{"formula": "Co2GaAl2", "sg": "P3m1", "case": "(11-20) surface, 8.0 Å film", "xc": "DFT (PBEsol)", "E_vac − EF [eV]": 4.7}
{"formula": "ordered InSe0.5S0.5", "sg": "P-3m1, #164", "xc": "PBE+D3(BJ)-ATM", "directionally averaged hole effective mass (harmonic mean) [m_e]": 0.188}
{"formula": "SnSSe", "sg": "P-3m1, #164", "case": "neutral interstitial tin, supercell size: 24 atoms, reference: pure elements", "xc": "DFT (PBEsol)", "remark": "doubtful: it includes the strain energy of another functional's geometry", "formation enthalpy [eV]": 0.3}
{"formula": "LaRu2As2", "sg": "I4/mmm, #139", "xc": "r2SCAN meta-GGA", "average DOS within approximately ±0.4 eV of the Fermi level [states/eV per atom]": 0.501}
{"formula": "Hf2Se3Te", "sg": "P3m1", "case": "P substituting for Se (site 3 of 3), 1 in 12", "xc": "DFT-LDA", "average DOS within approximately ±0.4 eV of the Fermi level [states/eV per atom]": 0.214}
{"formula": "Li2TiO3", "sg": "C2/c", "case": "(010) surface, 4.3 Å film", "xc": "revPBE", "ionization potential [eV]": 5.8}
{"formula": "As2Te3", "sg": "C2/m, #12", "case": "germanium dopant on an arsenic site (next to 6 Te), on 1 of 12 sublattice sites", "xc": "DFT-LDA", "remark": "doubtful: it includes the strain energy of another functional's geometry", "substitution energy E_sub [eV]": 0.0}
{"formula": "ordered Cd0.5Zn0.5O(11-20)", "sg": "P3m1, #156", "case": "8.4 Å thin film", "xc": "r2SCAN meta-GGA", "calculated Eg [eV]": 1.1}
{"formula": "BaCoFeAs2(100)", "sg": "I-4m2, #119", "case": "7.7 Å thin film", "xc": "BLYP", "remark": "doubtful: it includes the strain energy of another functional's geometry", "E_surf [J/m2]": 0.9}
{"formula": "Au2In3Sn", "sg": "R3m, #160", "case": "neutral gold on the indium site (site 1 of 3), supercell size: 24 atoms, reference: pure elements", "xc": "PET-OMAD-S (machine-learned potential)", "formation enthalpy [eV]": 0.3}
{"formula": "ordered K0.75Na0.25CuMoN2", "sg": "I-4m2, #119", "xc": "DFT (PBE)", "atomic volume [Å3/atom]": 17}
{"formula": "TiSnS4", "sg": "Imma, #74", "xc": "DFT (PBEsol)", "remark": "without LO-TO splitting", "highest-frequency Γ mode without LO–TO splitting [cm^-1]": 355}
{"formula": "ordered Mo0.5W0.5IrO4", "sg": "P-1, #2", "xc": "DFT (PBEsol)", "heat of formation [eV/atom]": -1.4}
{"formula": "SiGe4C7", "sg": "Cm, #8", "xc": "DFT (PBEsol)", "atomic volume [Å3/atom]": 12}
{"formula": "cubic Laves phase CaIr2", "case": "neutral boron interstitial defect, simulation box of 24 atoms", "xc": "DFT (PBE)", "average DOS within approximately ±0.4 eV of the Fermi level [states/eV per atom]": 0.742}
{"formula": "hexagonal Ta5Si3", "sg": "P63/mcm, #193", "case": "neutral silicon vacancy, simulation box of 32 atoms", "xc": "DFT (PBEsol)", "average DOS within approximately ±0.4 eV of the Fermi level [states/eV per atom]": 0.643}